Computed values

Q: What does DFT (LDA) give for GaAlYN3 [P3m1] (lattice parameters set to YScGaN3 values)?
A: The mean electron effective mass is 0.38 electron masses.

Task: estimate the PET-OMat-S+D3(BJ) (machine-learned potential) result for GeSSe [Cc] (remark: doubtful: it relaxed to a cell whose proportions differ from the given one's by over 8%).
Answer: energy relative to the I212121 order 1.872 meV/atom